Compound	Case	Theory	Remark	in-plane infrared intensity I_x + I_y per cell [km/mol]
α-cristobalite SiO2(101) surface with 4.9 single silanol groups per nm²	band of the Si-O stretch of OH bonded to Si (mixed with the bend of OH bonded to Si; motion of the slab's own bonds; the 2nd highest in wavenumber of 3 such; 3 modes per cell) at the reacting site after the step O-H* + SiPh(OMe)3 → O-SiPh(OMe)2* + MeOH, cell covering 1.6 square nanometres	DFT-PBEsol	not checked against measurements; another conformer than in r2SCAN+rVV10; the product may have lower forms; rough, from few k-points	310
clean Si0.5Ge0.5(001)-2×1	band of the antisymmetric Si-H stretch of SiH2 bonded to two Si (one mode per cell) at the reacting site after the step Si2H6(g) → Si2H5* + H* (at the two atoms of one dimer (bare Si and bare Si)), 2.5 nm² cell	DFT-PBEsol	not checked against measurements; the product may have lower forms; rough, from few k-points	120